First-principles data

* monoclinic Ta<sub>2</sub>LiH<sub>6</sub> in C2/m, No. 12: r²SCAN average imaginary part of the interband relative permittivity (800–2500 nm) 7.5
* tetragonal Zr<sub>11</sub>Sb<sub>18</sub> in I-42d, No. 122: r²SCAN average imaginary part of the interband relative permittivity (800–2500 nm) 32
* monoclinic Nb<sub>2</sub>Sc<sub>2</sub>C<sub>3</sub> in C2/m, No. 12: r²SCAN average imaginary part of the interband relative permittivity (800–2500 nm) 23
* rhombohedral Bi<sub>3</sub>Se<sub>4</sub> in R-3m, No. 166: r2SCAN+rVV10 average imaginary part of the interband relative permittivity (800–2500 nm) 16